Mo3Ru5(11-20) surface [P-6m2], 6.8 Å slab by PBEsol -> surface energy σ 3.21 J/m^2
Li2TlAsI6, slab model of the (11-20) surface, thickness ≈ 11 Å, indices referred to the ordered cell by PBEsol -> valence band maximum below the vacuum level 6.09 eV
CaMgCu [Pbcm], neutral Mg antisite on the Ca site (Mg_{Ca}), pure-element reservoirs, 24-atom supercell by HSE06 (remark: doubtful: it includes the strain energy of another functional's geometry) -> E_form 0.34 eV
Ti5Se4 [I4/m] by HSE06 -> average DOS within approximately ±0.4 eV of the Fermi level 0.549 states/eV per atom
MgRuAs [Pnma] by r2SCAN-L -> average DOS within approximately ±0.4 eV of the Fermi level 0.446 states/eV per atom
Cu14ZnSn [Amm2], neutral vacancy on the Cu sublattice (V_{Cu}) (site 5 of 7), pure-element reservoirs, 48-atom supercell by PBEsol -> E_form 1.38 eV
CsInBr3(010) surface [P-1], 7.5 Å slab by MS1 -> electron affinity χ 2.63 eV
Cu3Ge [Pm-3m] by PBEsol -> average DOS within approximately ±0.2 eV of the Fermi level 0.319 states/eV per atom, Fermi velocity averaged over the Fermi surface 9.690 10⁵ m/s